According to r2SCAN, an O atom (bonded to 2 In and 1 Ga; 3.34 Å from the defect) at an O vacancy holding two H (charge +2; as one H on metal and a hydroxyl; the missing O was bonded to 1 In and 2 Ga; nearest metals Ga at 1.7 Å, In at 2.2 Å, Ga at 2.5 Å, Zn at 3.0 Å and Ga at 3.5 Å) in low-density non-crystalline InGaZnO4 (mass density 5.53 g/cm³) (remark: such values missed their lab check; a learned potential made the glass) has a quadrupole coupling C_Q of ¹⁷O of 4.42 MHz and a field-gradient asymmetry η of 0.65.